At the DFT (LDA) level, NbRh3 [Pm-3m] shows an incompressibility of 302 GPa.
When Fe2SiO4 (Pnma) is measured, the bulk modulus is 134 GPa (fayalite). At the r2SCAN+D4 level, Fe2SiO4 [Pnma] shows an incompressibility of 144 GPa.
Experimentally, KBr (Fm-3m) has a bulk modulus of 14.8 GPa (rocksalt, 293 K). At the AM05 level, rocksalt KBr [Fm-3m] shows an incompressibility of 13 GPa.
As measured, Sr (Fm-3m) has a bulk modulus of 12 GPa (fcc). According to optB88-vdW, Sr [Fm-3m] has an incompressibility of 13 GPa.